When AuAg4Al [Cmmm] is calculated with WC, the formation energy is -0.13 eV per atom. When a (11-20) slab of MgZn3S3Se [P3m1] (3.9 Å film) is calculated with r2SCAN meta-GGA, the calculated band gap is 3.54 eV. When Ag2Zn3Al2 [C2/m] is calculated with r2SCAN meta-GGA, the lattice constant a is 8.633 Å, the lattice constant b is 3.875 Å and the lattice constant c is 6.568 Å. When ZrCoSi3 [Cmmm] is calculated with DFT (PBEsol) (remark: without LO-TO splitting), the highest zone-center phonon is 518 cm⁻¹. We ran MS1 on a neutral interstitial H atom in NaCaYF6 [P3] (27-atom cell) and found that its calculated widest gap near the Fermi level is 4.506 eV and its calculated gap between filled and empty levels is 4.506 eV. When a La-on-Nd substitution in NdRu2Si2 [I4/mmm] (1 in 5) is calculated with DFT (PBEsol), the density of states within about 0.4 eV of the Fermi level is 1.317 states/eV per atom, the spin polarisation near the Fermi level is 62.03 %, the net spin moment of the cell is 12.86 μB and the largest spin moment on one atom is 2.962 μB. When a neutral Se-site vacancy in Ge3SSeTe [Cm] (24-atom cell) is calculated with DFT (PBEsol), the mean outward shift of the defect site's first shell of neighbours is -0.234 Å and the largest shift of a host atom is 0.528 Å. We ran DFT-LDA on a W-on-Zr substitution in ZrNbCo4 [F-43m] (1 in 4) (remark: doubtful: it includes the strain energy of another functional's geometry) and found that its substitution energy is 0.91 eV. We ran DFT (PBEsol) on CrHfCN [P4/mmm] and found that its density of states within about 0.4 eV of the Fermi level is 0.405 states/eV per atom and its largest spin moment on one atom is 2.175 μB. We ran BEEF-vdW on Bi substituting for Te (next to 3 Ti) in TiPtTe4 [P-3m1] (1 in 16) (remark: doubtful) and found that its density of states within about 0.4 eV of the Fermi level is 0.468 states/eV per atom. When Pt4Cu [I4/m] is calculated with MACE-MPA-0 (machine-learned potential), the bulk modulus is 227 GPa. When a (11-20) slab of Cd2HgS3 [P3m1] (4.1 Å film) is calculated with PBE0@PBE, the calculated smallest direct gap is 3.362 eV.